Q: What does r²SCAN give for tetragonal YZrGe (I4/mmm, tetragonal)?
A: The formation energy is -0.79 eV per atom.